crystal  symmetry  theory  magnetic moment [μB/atom]
dilithium tetrafluoroberyllate  Pbam, No. 55  DFT (r2SCAN)  0.00
thallium tetrafluoroaluminate  Cmc21, No. 36  DFT (r2SCAN)  0.00
Lu3RbO5  R3m, No. 160  r²SCAN+rVV10  0.00
Si(NH3)H3I  R3m  r²SCAN+D4  0.00